Computed values

We ran transition-state theory on optB88-vdW//r²SCAN+rVV10 on tricarbonyl(trimethylenemethane)ruthenium adsorbed on a full inhibitor layer of 1,2-ethanedithiol (bound by ethanedithiol → C2H5S2* + ½ H2; 3.2 per nm²) on clean Ru(0001) surface (cell footprint 1.57 nm², gas pressure set to 10 Pa) (remark: not checked against measurements; with estimated vibrations) and found that its common logarithm of the fraction of sites occupied by the intact molecule at equilibrium at 250 °C, disregarding reactions is -9.5. When (cyclopentadienyl)tris(dimethylamido)hafnium adsorbed on β-Si$_3$N$_4$(0001) surface terminated with 6.0 Si-H and 6.0 NH groups per nm² (in-plane cell area 1.50 nm²) is calculated with rev-vdW-DF2//r²SCAN+rVV10 (remark: not checked against measurements), the adsorption energy for molecular (undissociated) adsorption, negative if favorable is -0.67 eV. We ran transition-state theory on rev-vdW-DF2//r²SCAN+rVV10 on HfCl4 adsorbed on a full inhibitor layer of acetone (bound by acetone → C3H5O* + ½ H2; 4.7 per nm²) on clean W(110) surface (cell footprint 1.48 nm², gas pressure set to 10 Pa) (remark: not checked against measurements; the adsorbed precursor has a lower state, perhaps behind a barrier; with estimated vibrations) and found that its common logarithm of the fraction of sites occupied by the intact molecule at equilibrium at 250 °C, disregarding reactions is -9.7. When the reaction [C6H5N]H* + Y(MeCp)3 → [C6H5N]Y(MeCp)2* + MeCpH (Y(MeCp)3 = tris(methylcyclopentadienyl)yttrium) at a full inhibitor layer of aniline (bound by aniline → C6H6N* + ½ H2; 4.5 per nm²), less one molecule per cell, on clean TiN(100) (in-plane cell area 1.78 nm²) is calculated with rev-vdW-DF2//r²SCAN+rVV10 (remark: not checked against measurements; from a constrained structure, not a true saddle), the transition-state energy relative to the separated reactants is 3.20 eV and the energy barrier with respect to the adsorbed state is 3.86 eV. We ran transition-state theory on rev-vdW-DF2//r²SCAN+rVV10 on the reaction [C5HF6O2]* + HfCl4 → Cl* + [C5HF6O2]HfCl3* at a full inhibitor layer of hexafluoroacetylacetone (enol) (bound by Hhfac + OH* → C5HO2F6* + H2O; 2.5 per nm²), less one molecule per cell, on OH-terminated amorphous HfO$_2$ (6.7 OH nm⁻²) (cell footprint 1.19 nm², gas pressure set to 10 Pa) (remark: not checked against measurements; a lower path may exist; from a constrained structure, not a true saddle; one patch of a glass that a learned potential made; the reference layer relaxed to a lower form; the top may be a constrained point on the way into the layer; the top of the way in, as none of the reaction's own was located; with estimated vibrations) and found that its base-10 logarithm of the unimolecular rate constant from the adsorbed state in s⁻¹ at 250 °C is 5.4. We ran transition-state theory on rev-vdW-DF2//r²SCAN+rVV10 on MoCl5 adsorbed on a full inhibitor layer of (dimethylamino)trimethylsilane (bound by SiMe3(NMe2) → SiC5H14N* + ½ H2; 1.9 per nm²), less one molecule per cell, on bare Cu(110) (1.08 nm² cell, gas at 10 Pa) (remark: not checked against measurements; the inhibitors move aside, over an unknown barrier; with estimated vibrations) and found that its common logarithm of the fraction of sites occupied by the intact molecule at equilibrium at 400 °C, disregarding reactions is 0.0. When the reaction [C2H3O2]* + Ru(acac)3 → acac* + [C2H3O2]Ru(acac)2 (Ru(acac)3 = tris(acetylacetonato)ruthenium) at a full inhibitor layer of acetic acid (bound by AcOH + OH* → C2H3O2* + H2O; 3.4 per nm²), less one molecule per cell, on OH-terminated amorphous SiO$_2$ (4.1 OH nm⁻²) (cell footprint 1.45 nm², gas pressure set to 10 Pa) is calculated with transition-state theory on HSE06-D3(BJ)//r²SCAN+rVV10 (remark: not checked against measurements; crowded by its periodic images; one patch of a glass that a learned potential made; the slab has a lower form; with estimated vibrations), the base-10 logarithm of the unimolecular rate constant from the adsorbed state in s⁻¹ at 250 °C is -11.9. When RuO4 adsorbed on H-passivated Si(110) with a single H bonded to every outermost Si atom (in-plane cell area 1.25 nm²) is calculated with r²SCAN+rVV10 (remark: not checked against measurements; a lower, reacted state exists; an electron probably moves on adsorption), the adsorption energy for molecular (undissociated) adsorption, negative if favorable is -0.35 eV.